First-principles data

Task: estimate the GGA-PBEsol result for Mg₂HgCd₂S₅ in I4̄m2 (at 1.5 gigapascals).
Answer: cell volume per atom 23.4 A^3/atom

Task: estimate the GAM result for TaIr2Cu in Immm.
Answer: D(E) averaged from about 0.4 eV below to about 0.4 eV above E_F 0.569 states/eV per atom

Task: estimate the HSE result for ThCdNAs in R3̄m (uniaxially strained by -0.75% along [112̄0]).
Answer: calculated band gap 1.01 eV

Task: estimate the LDA result for Nb3Ge in Pm-3m.
Answer: D(E) averaged from about 0.2 eV below to about 0.2 eV above E_F 1.079 states/eV per atom and ⟨v_F⟩ 3.492 10⁵ m/s

Q: What does r²SCAN give for L12 MnPt3 in Pm-3m (+1.6% biaxial strain in the (110) plane)?
A: The D(E) averaged from about 0.2 eV below to about 0.2 eV above E_F is 0.726 states/eV per atom, the ⟨v_F⟩ is 4.660 10⁵ m/s, the near-E_F spin polarization is 18.79 %, the largest atomic spin magnetic moment is 4.154 Bohr magnetons, the energy relative to the unstrained structure is 9.185 meV per atom and the mean in-plane normal stress in the tension-positive convention is 5.989 GPa.
Measurements on unstrained MnPt3 (Pm-3m) find an ordered moment of 3.6 μB (for Mn).

Q: What does DD-PBE0+SOC give for CsNbCl6 in R-3 (at 8 GPa)?
A: The calculated minimum direct band gap is 3.785 eV.

Task: estimate the PET-OMat-S (machine-learned potential) result for MoIr₅ in P2/m.
Answer: cell volume per atom 14.6 A^3/atom

Task: estimate the rigid-ion Morse (force field) result for CaAl2O4 in P21/m (+1.6% biaxial strain in the (001) plane) (remark: without LO-TO splitting).
Answer: maximum zone-center phonon frequency (no LO-TO splitting) 820 cm⁻¹